{"formula": "Ti4RuPtSi4", "sg": "C2/m", "xc": "hybrid DFT (HSE06)", "mean density of states in a window of roughly ±0.4 eV centred on E_F [states/eV per atom]": 0.525, "Hill shear modulus [GPa]": 98.49, "VRH-averaged elastic modulus E [GPa]": 251.4, "highest Γ-point phonon frequency of the simulation cell [cm-1]": 513.5, "energy of mixing ΔE_mix (reference states: Ti2RuSi2 and Ti2PtSi2, both in space group Immm) [meV per atom]": 5.897, "Poisson's ratio (Hill)": 0.276}